First-principles data

crystal; case; functional; peak magnitude of the restoring force acting on the V recoil [eV/Å]; V rise at F_max [Å]; angle between the flight direction and the surface normal as the V comes clear [degrees]; lateral KE of the ejected V as it comes clear [eV]; slab KE as V clears the surface [eV]; largest substrate-atom displacement u_max at the instant the emitted V gets clear [Å]
bare VN(100); recoil ejection of V from the surface, kick along the outward normal to the V atom, which has 5 V-N bonds to the surface and lies 0.33 Å below the highest atom, 0.67 nm² cell at 0 K, one trajectory after a recoil of 8.125 eV; r2SCAN molecular dynamics; 3.91; 1.68; 7; 0.01; 0.57; 0.24